Computed values

With ωB97X-D3(BJ), we obtain for the reactant complex of the gas-phase oxidative addition RhCl(CO) + H2S → RhH(SH)Cl(CO) (triplet) a scissile S–H bond distance of 1.35 Å, a Mayer bond order for the sulfur–hydrogen bond that undergoes cleavage in the reaction of 0.95, a Rh-S internuclear distance for the bond formed in going from reactants to products of 2.53 Å, a Rh–S Mayer BO (bond made in the reaction) of 0.48, a Rh-H internuclear distance for the bond formed in going from reactants to products of 2.91 Å and a Rh–H Mayer BO (bond made in the reaction) of 0.00.